| Compound | System | Method | Remark | Result |
|---|---|---|---|---|
| amorphous In-Ga-Zn oxide (In:Ga:Zn = 4:2:3) | O atom (bonded to 1 Ga and 2 Zn; 3.97 Å from the defect) at interstitial H (charge -1; as H on metal; nearest metals Zn at 1.8 Å, In at 1.9 Å, Zn at 3.0 Å, Zn at 3.1 Å and In at 3.2 Å) | LAK on r2SCAN geometries | such values missed their lab check; a learned potential made the glass; usually not the lowest form at this charge; the sign means little, as η is near 1 | ¹⁷O quadrupole coupling constant (C_Q) -4.07 MHz |
| non-crystalline In-Zn oxide of metal composition In:Zn = 2:1 | O atom (bonded to 3 In and 1 Zn; 3.82 Å from the defect) at an O vacancy holding one H (charge +1; as H on metal; the missing O was bonded to 2 In and 2 Zn; nearest metals In at 2.1 Å, Zn at 2.2 Å, Zn at 2.6 Å, In at 2.6 Å and Zn at 3.3 Å) | HSE06 on r2SCAN geometries | such values missed their lab check; a learned potential made the glass | ¹⁷O quadrupole coupling constant (C_Q) 3.19 MHz |
| In-Ga-Zn oxide (amorphous, 1:3:2 metal atomic ratio) | O atom (bonded to 1 In, 1 Ga and 1 Zn; 3.97 Å from the defect) at interstitial H (charge -1; as a hydroxyl; nearest metals Ga at 2.5 Å, Zn at 2.5 Å, Ga at 2.6 Å, In at 3.0 Å and Zn at 3.4 Å) | HSE06 on r2SCAN geometries | such values missed their lab check; a learned potential made the glass; metals trap two of the electrons, and in HSE06 such forms are almost never as stable as charge +1 | ¹⁷O quadrupole coupling constant (C_Q) 4.88 MHz |
| low-density amorphous InGaZnO4 (5.24 g/cm³) | O atom (bonded to 2 Ga and 1 Zn at 1.87 to 1.96 Å), defect-free quenched configuration #2 | HSE06 on r2SCAN geometries | such values missed their lab check; a learned potential made the glass | ¹⁷O quadrupole coupling constant (C_Q) 4.67 MHz |
| Ga2O3 (amorphous) | O atom (neighbours Ga at 1.77 Å (which has 4 O), Ga at 1.94 Å (3 O), Ga at 1.95 Å (6 O); 3.23 Å from the defect) at an O vacancy (charge 0; the missing O was bonded to 3 Ga; nearest metals Ga at 1.7 Å, Ga at 1.9 Å, Ga at 3.1 Å, Ga at 3.2 Å and Ga at 3.7 Å) | LAK on r2SCAN geometries | such values missed their lab check; a learned potential made the glass; includes a lasting rearrangement of the glass | ¹⁷O quadrupole coupling constant (C_Q) 4.83 MHz; quadrupolar asymmetry parameter ηQ 0.33 |
| In-Ga-Zn oxide (amorphous, 3:1:2 metal atomic ratio) | O atom (bonded to 2 In, 1 Ga and 1 Zn at 1.91 to 2.28 Å), defect-free quenched configuration #3 | LAK on r2SCAN geometries | such values missed their lab check; a learned potential made the glass | ¹⁷O quadrupole coupling constant (C_Q) -1.31 MHz |
| In-Ga-Zn oxide (amorphous, 1:1:4 metal atomic ratio) | O atom (bonded to 2 Ga and 2 Zn at 1.87 to 2.08 Å), defect-free quenched configuration #4 | LAK on r2SCAN geometries | such values missed their lab check; a learned potential made the glass | ¹⁷O quadrupole coupling constant (C_Q) -2.47 MHz |
| non-crystalline In-Ga oxide of metal composition In:Ga = 1:2 | O atom (bonded to 1 In and 2 Ga; 2.91 Å from the defect) at an O vacancy holding two H (charge +2; as one H on metal and a hydroxyl; the missing O was bonded to 4 Ga; nearest metals Ga at 1.8 Å, Ga at 2.0 Å, Ga at 2.2 Å, Ga at 2.2 Å and Ga at 3.3 Å) | r2SCAN | such values missed their lab check; a learned potential made the glass | ¹⁷O quadrupole coupling constant (C_Q) 5.51 MHz; quadrupolar asymmetry parameter ηQ 0.44 |
| In-Ga-Zn oxide (amorphous, 2:1:3 metal atomic ratio) | O atom (bonded to 1 In and 3 Zn; 3.40 Å from the defect) at interstitial H (charge -1; as a hydroxyl; nearest metals Zn at 2.3 Å, Zn at 2.4 Å, Zn at 2.5 Å, In at 2.5 Å and Zn at 2.7 Å) | r2SCAN | such values missed their lab check; a learned potential made the glass; it may ionize in a larger cell; metals trap two of the electrons, and in HSE06 such forms are almost never as stable as charge +1; includes a lasting rearrangement of the glass | ¹⁷O quadrupole coupling constant (C_Q) 3.56 MHz; quadrupolar asymmetry parameter ηQ 0.65 |
| In-Ga-Zn oxide (amorphous, 10:1:1 metal atomic ratio) | O atom (bonded to 3 In and 1 Zn; 2.98 Å from the defect) at interstitial H (charge -1; as H on metal; nearest metals Zn at 1.8 Å, In at 2.0 Å, In at 2.1 Å, Zn at 3.2 Å and In at 3.3 Å) | LAK on r2SCAN geometries | such values missed their lab check; a learned potential made the glass; usually not the lowest form at this charge; the sign means little, as η is near 1 | ¹⁷O quadrupole coupling constant (C_Q) -2.08 MHz |
| non-crystalline In-Ga oxide of metal composition In:Ga = 1:5 | O atom (bonded to 1 In and 2 Ga at 1.85 to 2.16 Å), defect-free quenched configuration #2 | LAK on r2SCAN geometries | such values missed their lab check; a learned potential made the glass | ¹⁷O quadrupole coupling constant (C_Q) 5.29 MHz |
| amorphous In-Ga-Zn oxide (In:Ga:Zn = 1:3:6) | O atom (neighbours Ga at 1.84 Å (which has 4 O), Zn at 1.89 Å (3 O), In at 2.06 Å (5 O); 2.56 Å from the defect) at an O vacancy (charge +2; the missing O was bonded to 1 In and 3 Zn; nearest metals Zn at 2.2 Å, In at 2.4 Å, Zn at 2.8 Å, Ga at 3.0 Å and Zn at 3.0 Å) | HSE06 on r2SCAN geometries | such values missed their lab check; a learned potential made the glass | ¹⁷O quadrupole coupling constant (C_Q) 6.48 MHz; quadrupolar asymmetry parameter ηQ 0.12 |
| amorphous In2O3 | O atom (bonded to 4 In; 2.81 Å from the defect) at an O vacancy holding two H (charge +2; as one H on metal and a hydroxyl; the missing O was bonded to 4 In; nearest metals In at 1.9 Å, In at 2.2 Å, In at 2.3 Å, In at 2.5 Å and In at 3.7 Å) | HSE06 on r2SCAN geometries | such values missed their lab check; a learned potential made the glass | ¹⁷O quadrupole coupling constant (C_Q) 2.19 MHz |
| non-crystalline In-Zn oxide of metal composition In:Zn = 1:3 | O atom (bonded to 1 In and 3 Zn; 2.84 Å from the defect) at an O vacancy holding one H (charge +1; as H on metal; the missing O was bonded to 1 In and 3 Zn; nearest metals Zn at 1.9 Å, Zn at 2.0 Å, In at 2.3 Å, Zn at 2.4 Å and Zn at 3.1 Å) | HSE06 on r2SCAN geometries | such values missed their lab check; a learned potential made the glass | ¹⁷O quadrupole coupling constant (C_Q) -2.36 MHz |
| In-Ga-Zn oxide (amorphous, 5:1:3 metal atomic ratio) | O atom (bonded to 2 In and 1 Ga at 1.91 to 2.15 Å), defect-free quenched configuration #3 | r2SCAN | such values missed their lab check; a learned potential made the glass | ¹⁷O quadrupole coupling constant (C_Q) 5.32 MHz; quadrupolar asymmetry parameter ηQ 0.29 |
| In-Ga-Zn oxide (amorphous, 2:1:1 metal atomic ratio) | O atom (bonded to 2 In and 1 Ga; 3.20 Å from the defect) at interstitial H (charge +1; as a hydroxyl; nearest metals In at 2.6 Å, Ga at 2.6 Å, In at 2.6 Å, Ga at 2.6 Å and In at 2.9 Å) | r2SCAN | such values missed their lab check; a learned potential made the glass; includes a lasting rearrangement of the glass | ¹⁷O quadrupole coupling constant (C_Q) 5.39 MHz; quadrupolar asymmetry parameter ηQ 0.72 |
| non-crystalline In-Zn oxide of metal composition In:Zn = 1:5 | O atom (bonded to 4 Zn; 3.31 Å from the defect) at interstitial H (charge +1; as a hydroxyl; nearest metals Zn at 2.4 Å, Zn at 2.5 Å, Zn at 2.6 Å, Zn at 2.6 Å and Zn at 2.7 Å) | r2SCAN | such values missed their lab check; a learned potential made the glass; includes a lasting rearrangement of the glass | ¹⁷O quadrupole coupling constant (C_Q) -2.23 MHz; quadrupolar asymmetry parameter ηQ 0.68 |
| non-crystalline Ga-Zn oxide of metal composition Ga:Zn = 1:5 | O atom (bonded to 1 Ga and 2 Zn; 3.12 Å from the defect) at interstitial H (charge -1; as a hydroxyl; nearest metals Zn at 2.5 Å, Zn at 2.6 Å, Zn at 2.7 Å, Zn at 3.0 Å and Zn at 3.0 Å) | LAK on r2SCAN geometries | such values missed their lab check; a learned potential made the glass; it may ionize in a larger cell; metals trap two of the electrons, and in HSE06 such forms are almost never as stable as charge +1 | ¹⁷O quadrupole coupling constant (C_Q) 3.65 MHz |
| amorphous In-Ga oxide (In:Ga = 3:1) | O atom (bonded to 2 In and 1 Ga; 2.78 Å from the defect) at interstitial H (charge +1; as a hydroxyl; nearest metals In at 2.7 Å, In at 2.8 Å, In at 2.8 Å, Ga at 3.0 Å and In at 3.2 Å) | r2SCAN | such values missed their lab check; a learned potential made the glass; includes a lasting rearrangement of the glass | ¹⁷O quadrupole coupling constant (C_Q) 4.64 MHz; quadrupolar asymmetry parameter ηQ 0.57 |
| In-Ga-Zn oxide (amorphous, 2:3:1 metal atomic ratio) | O atom (bonded to 2 In and 2 Ga; 2.96 Å from the defect) at an O vacancy holding two H (charge +2; as one H on metal and a hydroxyl; the missing O was bonded to 2 In, 1 Ga and 1 Zn; nearest metals Ga at 1.8 Å, In at 2.2 Å, Zn at 2.5 Å, In at 2.5 Å and In at 3.6 Å) | r2SCAN | such values missed their lab check; a learned potential made the glass | ¹⁷O quadrupole coupling constant (C_Q) 3.97 MHz; quadrupolar asymmetry parameter ηQ 0.71 |
| amorphous In-Ga-Zn oxide (In:Ga:Zn = 1:1:2) | O atom (bonded to 2 In and 2 Zn at 1.92 to 2.16 Å), defect-free, quenched sample 4 | HSE06 on r2SCAN geometries | such values missed their lab check; a learned potential made the glass | ¹⁷O quadrupole coupling constant (C_Q) 2.31 MHz |
| In-Ga-Zn oxide (amorphous, 4:1:1 metal atomic ratio) | O atom (bonded to 2 In and 1 Ga; 3.39 Å from the defect) at an O vacancy holding one H (charge +1; as H on metal; the missing O was bonded to 2 In and 2 Ga; nearest metals Ga at 1.8 Å, Ga at 2.0 Å, In at 2.3 Å, In at 2.4 Å and Ga at 3.4 Å) | r2SCAN | such values missed their lab check; a learned potential made the glass | ¹⁷O quadrupole coupling constant (C_Q) 4.01 MHz; quadrupolar asymmetry parameter ηQ 0.33 |
| non-crystalline In-Zn oxide of metal composition In:Zn = 5:1 | O atom (bonded to 1 In and 2 Zn at 1.87 to 2.07 Å), defect-free quenched configuration #2 | LAK on r2SCAN geometries | such values missed their lab check; a learned potential made the glass | ¹⁷O quadrupole coupling constant (C_Q) 4.54 MHz |
| non-crystalline In-Zn oxide of metal composition In:Zn = 1:1 | O atom (bonded to 3 In and 1 Zn; 3.57 Å from the defect) at an O vacancy (charge +2; the missing O was bonded to 3 In and 2 Zn; nearest metals In at 2.0 Å, In at 2.4 Å, Zn at 2.5 Å, Zn at 2.7 Å and In at 2.7 Å) | r2SCAN | such values missed their lab check; a learned potential made the glass | ¹⁷O quadrupole coupling constant (C_Q) -2.05 MHz; quadrupolar asymmetry parameter ηQ 0.17 |
| non-crystalline In-Ga oxide of metal composition In:Ga = 1:1 | O atom (bonded to 2 In and 1 Ga; 2.80 Å from the defect) at an O vacancy holding one H (charge -1; as H on metal; the missing O was bonded to 1 In and 2 Ga; nearest metals Ga at 1.9 Å, Ga at 2.1 Å, In at 2.2 Å, In at 3.5 Å and Ga at 3.7 Å) | HSE06 on r2SCAN geometries | such values missed their lab check; a learned potential made the glass; metals trap two of the electrons, and in HSE06 such forms are almost never as stable as charge +1 | ¹⁷O quadrupole coupling constant (C_Q) 5.57 MHz |
| amorphous In-Ga oxide (In:Ga = 2:1) | O atom (bonded to 2 In and 1 Ga; 2.92 Å from the defect) at interstitial H (charge -1; as a hydroxyl; nearest metals In at 2.4 Å, In at 2.5 Å, In at 2.6 Å, Ga at 2.8 Å and In at 3.1 Å) | r2SCAN | such values missed their lab check; a learned potential made the glass; the structure isn't a minimum in HSE06; it may ionize in a larger cell; metals trap two of the electrons, and in HSE06 such forms are almost never as stable as charge +1 | ¹⁷O quadrupole coupling constant (C_Q) 3.64 MHz; quadrupolar asymmetry parameter ηQ 0.43 |
| In-Ga-Zn oxide (amorphous, 1:2:1 metal atomic ratio) | O atom (of a hydroxyl; neighbours Ga at 1.95 Å (which has 3 O), In at 2.14 Å (6 O); H at 1.008 Å; 1.01 Å from the defect) at interstitial H (charge -1; as a hydroxyl; nearest metals Ga at 2.4 Å, In at 2.5 Å, Ga at 2.8 Å, Ga at 2.9 Å and In at 3.0 Å) | LAK on r2SCAN geometries | such values missed their lab check; a learned potential made the glass; it may ionize in a larger cell; metals trap two of the electrons, and in HSE06 such forms are almost never as stable as charge +1; includes a lasting rearrangement of the glass | ¹⁷O quadrupole coupling constant (C_Q) 3.64 MHz; quadrupolar asymmetry parameter ηQ 0.77 |
| In-Ga-Zn oxide (amorphous, 5:1:6 metal atomic ratio) | O atom (bonded to 3 In and 1 Zn; 2.70 Å from the defect) at an O vacancy holding one H (charge -1; as H on metal; the missing O was bonded to 2 In and 2 Zn; nearest metals In at 1.6 Å, In at 1.9 Å, In at 2.5 Å, Zn at 2.5 Å and Zn at 2.8 Å) | HSE06 on r2SCAN geometries | such values missed their lab check; a learned potential made the glass; it may ionize in a larger cell; metals trap two of the electrons, and in HSE06 such forms are almost never as stable as charge +1; includes a lasting rearrangement of the glass | ¹⁷O quadrupole coupling constant (C_Q) 3.43 MHz |
| In-Ga-Zn oxide (amorphous, 2:2:1 metal atomic ratio) | O atom (bonded to 1 In and 2 Ga at 1.80 to 2.10 Å), defect-free quenched configuration #3 | r2SCAN with semicore states | such values missed their lab check; a learned potential made the glass | ¹⁷O quadrupole coupling constant (C_Q) 4.89 MHz |